amorphous InGaZnO4, O atom (bonded to 1 In, 1 Ga and 1 Zn at 1.90 to 2.11 Å), defect-free, quenched sample 4 by LAK on r²SCAN geometries (remark: such values missed their lab check; a learned potential made the glass) → nuclear quadrupole coupling constant C_Q of ¹⁷O 4.43 MHz